Zn3SeS2 (space group P3m1) by DD-RSH-CAM with spin-orbit coupling → calculated E_g^dir − E_g (DD-RSH-CAM) 0.00 eV
ordered CdSiAs1.5P0.5 (space group C2) by DD-RSH-CAM with spin-orbit coupling → calculated E_g^dir − E_g (DD-RSH-CAM) 0.00 eV
Ag3AsSe3 (space group R3c) by DD-RSH-CAM with spin-orbit coupling → calculated E_g^dir − E_g (DD-RSH-CAM) 0.50 eV
Ag2HgSiTeS3 (space group Cm) by DD-RSH-CAM with spin-orbit coupling → calculated E_g^dir − E_g (DD-RSH-CAM) 0.21 eV
Cu2GaAlSe2S2 (space group C2) by DD-RSH-CAM with spin-orbit coupling → calculated E_g^dir − E_g (DD-RSH-CAM) 0.00 eV
SrSi7As10 (space group P1) by DD-RSH-CAM with spin-orbit coupling → calculated E_g^dir − E_g (DD-RSH-CAM) 0.23 eV
CuZn2AlS4 (space group I-42m) by DD-RSH-CAM with spin-orbit coupling → calculated E_g^dir − E_g (DD-RSH-CAM) 0.00 eV
wurtzite-derived CdGeN2 by DD-RSH-CAM with spin-orbit coupling → calculated E_g^dir − E_g (DD-RSH-CAM) 0.00 eV
ordered Mg0.25Zn0.75S (space group P-43m) by DD-RSH-CAM with spin-orbit coupling → calculated E_g^dir − E_g (DD-RSH-CAM) 0.00 eV
Rb2AgVS4 (space group Fddd) by DD-RSH-CAM with spin-orbit coupling → calculated E_g^dir − E_g (DD-RSH-CAM) 0.24 eV
Ag2HgO2 (space group P43212) by DD-RSH-CAM with spin-orbit coupling → calculated E_g^dir − E_g (DD-RSH-CAM) 0.00 eV
MgAl2S4 (space group Imma) by DD-RSH-CAM → calculated E_g^dir − E_g (DD-RSH-CAM) 0.00 eV
C3O2S2F4 (space group P21/c) by DD-RSH-CAM → calculated E_g^dir − E_g (DD-RSH-CAM) 0.00 eV
Cu2O (space group Pn-3m) by DD-RSH-CAM with spin-orbit coupling → calculated E_g^dir − E_g (DD-RSH-CAM) 0.00 eV
CsSbSe2 (space group P-1) by DD-RSH-CAM with spin-orbit coupling → calculated E_g^dir − E_g (DD-RSH-CAM) 0.04 eV
CF-type CaAl2O4 by DD-RSH-CAM → calculated E_g^dir − E_g (DD-RSH-CAM) 0.00 eV
In6TeO12 (space group R-3) by DD-RSH-CAM with spin-orbit coupling → calculated E_g^dir − E_g (DD-RSH-CAM) 0.00 eV
Al2CS (space group I-42d) by DD-RSH-CAM → calculated E_g^dir − E_g (DD-RSH-CAM) 0.00 eV
LiNbO3-type MgTiO3 (space group R3c) by DD-RSH-CAM → calculated E_g^dir − E_g (DD-RSH-CAM) 0.21 eV
ordered Mg0.75Cd0.25S (space group P-43m) by DD-RSH-CAM with spin-orbit coupling → calculated E_g^dir − E_g (DD-RSH-CAM) 0.00 eV
scheelite-type HfGeO4 by DD-RSH-CAM with spin-orbit coupling → calculated E_g^dir − E_g (DD-RSH-CAM) 0.03 eV
Bi3(TeO6)(BO3) (space group P63) by DD-RSH-CAM with spin-orbit coupling → calculated E_g^dir − E_g (DD-RSH-CAM) 0.09 eV
AgZn3InS5 (space group P1) by DD-RSH-CAM with spin-orbit coupling → calculated E_g^dir − E_g (DD-RSH-CAM) 0.00 eV
Ca3SiO4Cl2 (space group P21/c) by DD-RSH-CAM → calculated E_g^dir − E_g (DD-RSH-CAM) 0.00 eV